Computed values

Compound & Symmetry & Theory & V/N [Å³/atom] \\
\hline
MgScNi & Cmcm & DFT-PBEsol & 17.0 \\